When Y2Al3Si2 in C2/m (structure optimized with r2SCAN, axes chosen so that a > c > b) is calculated with DFT (r2SCAN), the ρλ product (constant mean free path, from the direction-averaged conductivity) is 19.6 ×10⁻¹⁶ Ω m². When the reaction O-H* + TiBr4 → O-TiBr3* + HBr at a full inhibitor layer of (dimethylamino)trimethylsilane (bound by SiMe3(NMe2) + H* → SiC3H9* + C2H7N; 0.7 per nm²) on methylated amorphous SiO2 as a model for SiOCH, with 2.8 Si–CH3 nm⁻² and 1.4 OH nm⁻² (1.45 nm² surface unit cell, gas-phase pressure of 10 Pa) is calculated with transition-state theory on ωB97M-V//r2SCAN+rVV10 (remark: not checked against measurements; one patch of a glass that a learned potential made; the slab may have a lower form; with estimated vibrations), the log10 of the site-normalized net reaction rate in s⁻¹ at 250 °C, with competing channels neglected is -4.8, the log10 of the site-normalized net reaction rate in s⁻¹ at 400 °C, with competing channels neglected is -3.7 and the log10 of the site-normalized net reaction rate in s⁻¹ at 550 °C, with competing channels neglected is -3.0.